| crystal | case | functional | remark | result |
|---|---|---|---|---|
| β-Si3N4(10-10) with 4.5 NH2 and 4.5 NH per nm² | etch step (*N)3SiF + HF(g) + NH3(g) → (*N)2SiF2 + *NH + NH3(g) (HF breaking the Si-N back bond, with NH3 as the proton's relay), 1.32 nm² cell | HSE06-D3(BJ)//r2SCAN+rVV10 with a CCSD(T) cluster correction | not checked against measurements | E_coads (both molecules before reaction, negative when bound) -1.22 eV; ΔE (separated reactants → separated products) -0.23 eV; ΔE_rxn from isolated reactants to adsorbed products (before desorption) -0.68 eV |
| a-SiO2 with F at an areal density of 4.1 × 10¹⁴ cm⁻² | etch step (*O)2SiF2 + HF(g) + NH3(g) → (*O)SiF3 + *OH + NH3(g) (HF breaking the Si-O back bond, with NH3 as the proton's relay; once the site has reacted with 1 HF), Si site with initial bond lengths Si-F 1.56, 1.57 Å and Si-O 1.60, 1.60 Å, breaking the 1.60 Å bond, 1.45 nm² cell | HSE06-D3(BJ)//r2SCAN+rVV10 with a ωB97M-V cluster correction | not checked against measurements; one patch of a glass that a learned potential made; one site of one small amorphous model; the surface is metastable, as it has a lower form | E_coads (both molecules before reaction, negative when bound) -1.06 eV; ΔE (separated reactants → separated products) -0.64 eV; ΔE_rxn from isolated reactants to adsorbed products (before desorption) -1.18 eV; energy required to desorb the volatile reaction product 0.54 eV |